Simulation summary

Formula; Symmetry; Theory; Result
Mg3Rh2Pd; Cmmm; r2SCAN; "mean Bader basin volume V_Bader of Mg 5.2 Å^3; mean Bader basin volume V_Bader of Rh 25.1 Å^3; mean Bader basin volume V_Bader of Pd 24.0 Å^3"
SrSn2Br6·5H2O; C2/c; r2SCAN+rVV10; volume 16.5 Å^3/atom